Computed values

r²SCAN+D4 predicts that HfTe3 (hafnium tritelluride) (P21/m) has an E_form of -0.73 eV atom⁻¹.
r²SCAN, for the best-conducting or the mean polarisation predicts that Ca1 Se2 Y1 (P4/mmm) has a lowest plasmon energy for the most conductive or the average polarisation of 2.03 eV.
Boltzmann equation in r²SCAN predicts that Ge1 Pb1 Se4 Sr1 (Ama2) (temperature: 300) has a directionally averaged lattice thermal conductivity κL at 300 K from the r2SCAN phonon BTE of 0.35 W/mK.
r²SCAN gives Na2 O3 Sn2 (I213) a maximum eigenvalue of the hole effective-mass tensor of 0.11 m₀, a separation ΔE between the top valence band and the next lower band at the hole band edge of 3.00 eV, a minimum CB to CB+1 separation ΔE_min around the CBM of 0.10 eV, a closest approach in energy of the top valence band to the next lower band around the VBM of 3.00 eV and an averaged effective mass of the heavier carrier type (electron or hole) of 0.46 m₀.
the learned potential PET-MAD, at its own relaxed structure and not DFT's predicts that Ac1 F5 Sn1 (Cm) has a mean atomic volume of the MLFF-optimized structure of 15.62 Å^3/atom, a ML-potential energy of formation for structures optimised with the same potential of -3.596 eV atom⁻¹ and a machine-learned force field energy above the hull of competing phases at MLFF-optimised geometries of 65 meV/atom.
r²SCAN gives O3 Sr2 Tl2 (R-3m) an E_form of -2.01 eV atom⁻¹.
r²SCAN gives beta-bismuth monoiodide (C2/m) a r2SCAN high-frequency relative permittivity of 8.96.
HSE06 predicts that F1 S1 Tm1 (P63/mmc) (remark: 4f levels left out) has a computed smallest direct band-gap energy Eg,dir of 4.41 eV.